Computed values

## Li4NH (I41/a), (001) surface, 9.8 Å film
r²SCAN results
calculated E_gap: 1.21 eV

## HfTaNbC3 (Imm2)
GGA-PBEsol results
near-Fermi-level density of states (DOS, window half-width ≈ 0.2 eV): 0.293 states/eV per atom

## Ge4S3Se5 (C2)
GGA-PBE results
remark: doubtful
directional harmonic mean hole mass ⟨1/m_h*⟩⁻¹: 1.685 m₀

## TiO2(B) (C2/m, No. 12), (100) face, 17.5 Å thick layer
GGA-PBEsol results
surface energy per unit area: 0.83 J m⁻²
measured: TiO2 (rutile, P42/mnm): mean surface energy 2.2 J/m² (surface enthalpy)

## Sr2CN2Cl2 (C2/m, No. 12)
PET-OMat-S (machine-learned potential) results
ΔE_f: -1.72 eV/atom

## InScGaAlO6 (R3, No. 146), point defect Pb_In, 1/4 substitution
GGA-PBEsol results
M_tot per cell: 0.924 Bohr magnetons
largest on-site spin moment: 0.213 Bohr magnetons

## HfZrCl8 (P2, No. 3)
PBE+D3(BJ) results
remark: doubtful
electron effective mass m*: 6.01 m₀

## HfTa2C3 (P-3m1)
GGA-PBEsol results
lowest ω_opt(Γ) (< 0 if imaginary): 109.3 cm-1

## InGaS2 (P6_3mc, No. 186)
SevenNet-0+D3(BJ) (machine-learned potential) results
elastic stiffness coefficient c44: 6.27 GPa
Voigt-Reuss-Hill Poisson ratio ν_VRH: 0.314

## W3GeSi5 (Cm, No. 8), point defect Ga_Si (site 5 of 5), 1/15 substitution
GGA-PBEsol results
lattice parameter a: 8.550 Å
b-axis lattice constant: 3.221 Å
c-axis length: 9.675 Å
average of the 10 shortest interatomic distances from the doping site: 2.651 Å
ΔV_atom/V_atom: 0.583 %

## AgCoAl (I4mm, No. 107)
GGA-PBE results
remark: doubtful: it includes the strain energy of another functional's geometry
ΔE_f: -0.03 eV/atom

## Al4N3P (Pm), neutral N-on-P antisite, under +1.5% of biaxial strain in the (001) plane (on the ordered crystal's own axes), 32-atom cell, from the pure elements
WC results
remark: doubtful: it includes the strain energy of another functional's geometry
formation energy: -2.47 eV